First-principles data

crystal  system  method  remark  result
antipolar orthorhombic (Pbca) ZrO2 co-doped with 6.25 cat.% Y and 6.25 cat.% Ta  no applied stress, one SQS realization with cell contents Zr28Y2Ta2O64  r2SCAN meta-GGA  not checked against measurements  energy relative to the polar Pca21 phase -10.2 meV per formula unit
the second transition state in the aqueous cleavage of the Si-H bond of Si(GeH3)(SiH3)(OH)-H (a cluster model of SiGe) by OH⁻  3 further explicit waters, etchant at 1 mol/L, associative path; at this point: Si-H breaks and 2 H transfers  ωB97M-V/SMD//B3LYP-D4  -  Si-H Wiberg bond order (bond to the leaving group) 0.06; intrinsic atomic orbital charge on the central Si 1.09 e; intrinsic atomic orbital charge on the leaving H -0.49 e
reaction Hf(N(CH3)2)(NH)* + H* → Hf(NH)* + HN(CH3)2* on Hf/N-terminated HfN(100)  -  RPBE//rev-vdW-DF2  this method puts whole depositions too far uphill; the program warned about an electronic state  reaction energy (each species adsorbed separately) 1.50 eV
α-cristobalite SiO2(101) with 4.9 single silanols per nm²  etch step (*O)SiF3 + H2S(g) → *OH + SiF3(SH)(g) (H2S breaking the last Si-O back bond; once the site has reacted with 2 HF), 1.63 nm² cell  transition-state theory on rev-vdW-DF2//r²SCAN+rVV10  r2SCAN+rVV10 missed its lab check on barriers  log10 of the rate of crossing the barrier in s⁻¹ (from the gas at 1 Torr, per free site, 25 °C) -20.4; log10 of the rate of crossing the barrier in s⁻¹ (from the gas at 1 Torr, per free site, 250 °C) -11.1; log10 of the rate of crossing the barrier in s⁻¹ (from the gas at 1 Torr, per free site, 600 °C) -5.9; log10 of the rate constant of crossing the barrier in s⁻¹ (from the adsorbed state, 25 °C) -17.5; log10 of the rate constant of crossing the barrier in s⁻¹ (from the adsorbed state, 250 °C) -5.2; log10 of the rate constant of crossing the barrier in s⁻¹ (from the adsorbed state, 600 °C) 1.3